compound	symmetry	system	method	remark	surface energy σ [J m-2]
PbCd2ZnSe4	Cm	(010) surface, 4.2 Å film	DFT-LDA	doubtful: it includes the strain energy of another functional's geometry	0.27
yttrium gallium selenide (Y3GaSe2)	Immm, No. 71	(010) slab, 11.5 Å slab	GGA-PBEsol	-	0.75
Ti2TaRh3 intermetallic	P4/mmm, No. 123	(110) slab, 6.2 Å slab	BEEF-vdW	doubtful: it includes the strain energy of another functional's geometry	2.06
ordered In0.8Al0.2P0.4Sb0.6	Imm2, No. 44	(010) slab, 6.6 Å slab	r2SCAN+D3(BJ)	doubtful: it includes the strain energy of another functional's geometry	0.70